DFT results

Task: estimate the HSE06 on r2SCAN geometries result for an O atom (bonded to 4 Zn; 3.30 Å from the defect) at interstitial H (charge +1; as a hydroxyl; nearest metals Zn at 2.3 Å, Zn at 2.4 Å, Zn at 2.6 Å, Zn at 2.7 Å and Zn at 2.8 Å) in In-Zn-O in the amorphous phase (In:Zn at. ratio 1:5) (remark: such values missed their lab check; a learned potential made the glass; includes a lasting rearrangement of the glass).
Answer: ¹⁷O NMR quadrupolar coupling parameter C_Q -2.24 MHz